Calculations on tetragonal pentatungsten trisilicide with r²SCAN yield a total magnetic moment per atom of 0.00 μB per atom.